Calculated properties

[RPBE on r2SCAN geometries] GaSb (space group F-43m), Ga recoil, bonded to 4 Sb, 144-atom cell at 0 K, kicked about 3° off [110], 38° from pointing at a bonded neighbour, on a line that passes 0.2 Å from the Ga atom 4.3 Å ahead, one trajectory after a recoil of 8.29 eV (remark: not checked against measurements): highest potential energy of any trajectory frame, referenced to the ideal crystal = 6.20 eV
[HSE06 on r2SCAN geometries] AlF3, Al recoil, α-AlF3 structure, bonded to 6 F, 176-atom cell at 0 K, kicked along [1 -0.14 -0.86 -0.18], 22° from pointing at a bonded neighbour, on a line that passes 0.5 Å from the F atom 4.1 Å ahead, one trajectory after a recoil of 56.3 eV (remark: not checked against measurements): highest potential energy of any trajectory frame, referenced to the ideal crystal = 36.97 eV
[HSE06 on r2SCAN geometries] Se2W, W recoil, 2H polytype, bonded to 6 Se, 150-atom cell at 0 K, at r2SCAN+rVV10's lattice, kicked along [-0.32 1 -0.68 -0.47], 16° from pointing at a bonded neighbour, on a line that passes 0.7 Å from the Se atom 2.4 Å ahead, one trajectory after a recoil of 29.7 eV (remark: not checked against measurements): highest potential energy of any trajectory frame, referenced to the ideal crystal = 23.71 eV
[PBEsol on r2SCAN geometries] ordered In0.5Ga0.5As, As recoil, CuAu-ordered zinc blende structure, bonded to 2 Ga and 2 In, 144-atom cell at 0 K, kicked along [1 -0.47 -0.69], 56° from pointing at a bonded neighbour, on a line that passes 1.2 Å from the In atom 4.8 Å ahead, one trajectory after a recoil of 13.1 eV (remark: not checked against measurements): highest potential energy of any trajectory frame, referenced to the ideal crystal = 8.87 eV
[r2SCAN] MgO (space group Fm-3m), Mg recoil, bonded to 6 O, 184-atom cell at 0 K, kicked along [-1 -0.88 -0.23], 42° from pointing at a bonded neighbour, on a line that passes 0.6 Å from the Mg atom 2.9 Å ahead, one trajectory after a recoil of 74 eV (remark: not checked against measurements): highest potential energy of any trajectory frame, referenced to the ideal crystal = 47.94 eV
[r2SCAN molecular dynamics] N2OSi2, Si recoil, sinoite structure, axes c < b < a, bonded to 3 N and 1 O, 200-atom cell at 0 K, kicked along [0.4 -1 0.14], 32° from pointing at a bonded neighbour, on a line that passes 0.5 Å from the Si atom 3.0 Å ahead, one trajectory after a recoil of 56.3 eV: ΔE_pot at 3.44 fs (relative to the pristine crystal) = 10.31 eV, ΔE_pot at 5.24 fs (relative to the pristine crystal) = 15.44 eV, ΔE_pot at 7.24 fs (relative to the pristine crystal) = 15.67 eV, ΔE_pot at 11.14 fs (relative to the pristine crystal) = 25.10 eV, ΔE_pot at 17.09 fs (relative to the pristine crystal) = 29.82 eV, ΔE_pot at 24.18 fs (relative to the pristine crystal) = 31.78 eV
[PBEsol on r2SCAN geometries] InP (space group F-43m), recoiling P atom, bonded to 4 In, 144-atom cell at 0 K, kicked about 3° off [110], 33° from pointing at a bonded neighbour, on a line that passes 0.2 Å from the P atom 4.2 Å ahead, one trajectory after a recoil of 17.2 eV (remark: not checked against measurements): highest potential energy of any trajectory frame, referenced to the ideal crystal = 11.66 eV
[PBEsol on r2SCAN geometries] AlAs (space group F-43m), As recoil, bonded to 4 Al, 144-atom cell at 0 K, kicked along [0.32 -0.48 1], 26° from pointing at a bonded neighbour, on a line that passes 1.1 Å from the Al atom 2.2 Å ahead, one trajectory after a recoil of 18.8 eV (remark: not checked against measurements): highest potential energy of any trajectory frame, referenced to the ideal crystal = 13.26 eV
[r2SCAN] BN (space group F-43m), recoiling N atom, bonded to 4 B, 184-atom cell at 0 K, kicked about 3° off [110], 33° from pointing at a bonded neighbour, on a line that passes 0.1 Å from the N atom 2.5 Å ahead, one trajectory after a recoil of 29.7 eV (remark: not checked against measurements): highest potential energy of any trajectory frame, referenced to the ideal crystal = 24.25 eV
[r2SCAN molecular dynamics] AlSb (space group F-43m), Al recoil, bonded to 4 Sb, 144-atom cell at 0 K, kicked along [0.27 -0.77 1], 48° from pointing at a bonded neighbour, on a line that passes 1.1 Å from the Al atom 4.2 Å ahead, one trajectory after a recoil of 9.95 eV: ΔE_pot at 3.98 fs (relative to the pristine crystal) = 0.40 eV, ΔE_pot at 5.34 fs (relative to the pristine crystal) = 0.68 eV, ΔE_pot at 8.13 fs (relative to the pristine crystal) = 1.40 eV, ΔE_pot at 11.05 fs (relative to the pristine crystal) = 2.20 eV, ΔE_pot at 17.32 fs (relative to the pristine crystal) = 3.14 eV, ΔE_pot at 23.91 fs (relative to the pristine crystal) = 3.02 eV
[r2SCAN] GaInO4Zn, O recoil, layered, Ga/Zn-ordered structure, axes b < a < c, bonded to 3 In and 1 Zn, 182-atom cell at 0 K, kicked along [0.54 -0.85 1], 38° from pointing at a bonded neighbour, on a line that passes 0.7 Å from the O atom 4.7 Å ahead, one trajectory after a recoil of 18.8 eV (remark: not checked against measurements; may be off, as a trajectory didn't conserve energy well): highest potential energy of any trajectory frame, referenced to the ideal crystal = 14.78 eV
[HSE06 on r2SCAN geometries] GaP (space group F-43m), Ga recoil, bonded to 4 P, 144-atom cell at 0 K, kicked about 3° off [111], 3° from pointing at a bonded neighbour, on a line that passes 0.1 Å from the P atom 2.4 Å ahead, one trajectory after a recoil of 14.3 eV (remark: not checked against measurements): highest potential energy of any trajectory frame, referenced to the ideal crystal = 12.49 eV
[RPBE on r2SCAN geometries] GaN (space group P63mc), recoiling Ga atom, wurtzite structure, bonded to 4 N, 192-atom cell at 0 K, kicked along [0.78 0.11 -0.89 -1], 52° from pointing at a bonded neighbour, on a line that passes 1.1 Å from the Ga atom 4.4 Å ahead, one trajectory after a recoil of 29.7 eV (remark: not checked against measurements): highest potential energy of any trajectory frame, referenced to the ideal crystal = 22.16 eV